Simulation summary

[HSE06] BaSbCl [Pnma]: calculated band gap Eg = 0.00 eV
[HSE06] K2O [C2/m]: calculated band gap Eg = 1.23 eV
[r2SCAN+rVV10] SrPdSb [Pnma, no. 62]: calculated band gap Eg = 0.00 eV
[HSE06] CsTl2BrF2 [P6_3/mmc, no. 194]: calculated band gap Eg = 3.65 eV
[HSE06] Tl4BaTe3 [R-3m, no. 166]: calculated band gap Eg = 1.00 eV
[r2SCAN] MgCoO3 [R-3]: calculated band gap Eg = 0.52 eV
[HSE06] NaLiS [P2_13, no. 198]: calculated band gap Eg = 3.88 eV
[HSE06] HgCl [C2/c, no. 15]: calculated band gap Eg = 3.01 eV; vs expt.: HgCl (I4/mmm): band gap 3.5 eV
[r2SCAN0] LaAlF6 [R-3m, no. 166]: calculated band gap Eg = 10.25 eV
[HSE06] KMnCl2F2 [C2/m, no. 12]: calculated band gap Eg = 3.20 eV
[r2SCAN] SrLu2O(BO3)2 [Amm2]: calculated band gap Eg = 4.24 eV
[PBE] RbAuO2 [Cmcm, no. 63]: calculated band gap Eg = 1.51 eV
[HSE06] 1:2 ordered perovskite Ba3MgNb2O9: calculated band gap Eg = 4.27 eV
[r2SCAN] MgFe(CN)4 [Cmmm, no. 65], no spin: calculated band gap Eg = 0.49 eV
[HSE06] RbZn4AsP2 [P4/mmm, no. 123]: calculated band gap Eg = 1.04 eV
[PBE] tetragonal La4Co3O10: calculated band gap Eg = 0.00 eV
[HSE06] VOIBr6 [P-1]: calculated band gap Eg = 2.08 eV
[HSE06] delafossite LuAgO2: calculated band gap Eg = 3.52 eV
[HSE06] Cs2CuInCl6 [I4/mmm, no. 139]: calculated band gap Eg = 1.32 eV
[r2SCAN] GdCuSn [P6_3mc, no. 186]: calculated band gap Eg = 0.00 eV
[HSE06] LaSCl [Pnma, no. 62]: calculated band gap Eg = 3.85 eV
[DD-r2SCANH] CaTiN2 [P4/nmm, no. 129]: calculated band gap Eg = 2.12 eV
[HSE06+D3] Cs4BiBr3 [C2/m, no. 12]: calculated band gap Eg = 1.04 eV
[HSE06] CaAuF5 [P-1, no. 2]: calculated band gap Eg = 4.63 eV
[HSE06] MgZr2Br6 [P-3m1, no. 164]: calculated band gap Eg = 1.37 eV
[HSE06] RbYHgTe3 [Cmcm, no. 63]: calculated band gap Eg = 1.68 eV
[HSE06] Nb2SeI6 [P-1]: calculated band gap Eg = 1.00 eV
[HSE06] cubic ZnZrF6: calculated band gap Eg = 8.86 eV
[HSE06] CsAgF5 [P4/mmm, no. 123]: calculated band gap Eg = 1.31 eV
[PBE] Te [R-3m]: calculated band gap Eg = 0.00 eV; vs expt.: Te (trigonal): band gap 0.33 eV (thermal gap)
[r2SCAN+U] Co2FeBO6 [Pnma, no. 62]: calculated band gap Eg = 0.54 eV
[r2SCAN] OsO2 [I4/m, no. 87]: calculated band gap Eg = 0.39 eV